[r²SCAN ΔSCF on r²SCAN+rVV10 geometries] clean Ge(100)-p(2×2) with buckled dimers, C atom (in C9H24HfN3; bonded to 2 H, N and C; one of 3 alike) of the adsorbed product of the step Hf(NEtMe)4 → Hf(NEtMe)3* + NEtMe*, adsorbed at an areal density of 0.78/nm² (remark: its lab check passed, but had no case like this; the product may have lower forms): carbon 1s ionisation energy referred to the adsorbate-free surface's vacuum level after calibration against a single measured line = 290.80 eV
[TASK on r²SCAN geometries] In2O3 (cubic, Ia-3) with a substitutional Lu content of 9.5×10²⁰/cm³ (3.12% of In lattice sites), periodic neutral impurity centers of point group 2, first coordination shell of 6 O, pristine r2SCAN lattice vectors, non-SOC calculation (remark: not checked against measurements; another form is close in energy, and other methods may prefer it): ratio of free-carrier concentration in the host bands to dopant concentration = 0.00